Calculated properties

We ran r2SCAN+rVV10 on a Cr-on-Mn substitution in CsLiMnTe2 [I-4m2] (sublattice concentration 1/5) (remark: not the ground state) and found that its substitution energy is 1.11 eV. When a Be-on-Sb substitution (6-fold site) in Sb4Te3 [R-3m] (sublattice concentration 1/16) is calculated with DFT-r2SCAN, the lattice constant a is 4.271 Å, the mean distance from the doped site to its 6 nearest neighbours is 3.203 Å and the change in volume per atom is -1.724 %. When C15 ZrIr2 is calculated with DFT-HSE06, the density of states within about 0.4 eV of the Fermi level is 0.754 states/eV per atom. When Mg3Nb2O7F [Cm] (middle impurity pair) is calculated with PBEsol+DMFT, the largest lasting moment of a d shell in the paramagnet is 0.283 μB and the largest instantaneous moment of a d shell is 1.441 μB. When an As-on-Te substitution in Rb2ZnTe2 [Ibam] (sublattice concentration 1/12) is calculated with r2SCAN+rVV10 (remark: doubtful: it includes the strain energy of another functional's geometry), the substitution energy is 1.92 eV. When ScGeTe3 [P21/m] is calculated with rVV10, the lowest optical phonon at the zone centre (negative if imaginary) is 25.82 cm⁻¹. When YTi2Rh2 [I4/mmm] is calculated with PET-OMAD-S (machine-learned potential), the lowest optical phonon at the zone centre (negative if imaginary) is 108.4 cm⁻¹. We ran r2SCAN+rVV10 on a Sb-on-Se substitution in SrLaAgSeTe2 [Cmcm] (sublattice concentration 1/6) and found that its theoretical widest gap near the Fermi level is 1.082 eV and its theoretical gap between filled and empty levels is 0.000 eV.